Simulation summary

Crystal & Space group & System & Theory & Remark & Defect formation energy [eV] \\
\hline
Mg3Pd2AuGa3 & P-62m & neutral Ga vacancy, 27-atom cell, from the pure elements & r2SCAN & doubtful & 1.07 \\
monoclinic Ga$_{2}$AlAs$_{2}$Sb & Pm & neutral As vacancy (site 2 of 4), 24-atom cell, μ$_{i}$ = μ$_{i}$(pure element) & PBEsol & - & 3.31 \\
cubic intermetallic RhPd$_{3}$ & Pm$\bar{3}$m & neutral interstitial H, supercell of 32 atoms, under palladium-rich conditions & HSE06 & doubtful: it includes the strain energy of another functional's geometry & -0.11 \\
tetragonal Ni$_{6}$In$_{2}$C (nickel indium carbide) & P4/mmm & neutral Ni vacancy (12-fold site), 36-atom cell, μ$_{i}$ = μ$_{i}$(pure element) & r2SCAN+rVV10 & - & 0.70 \\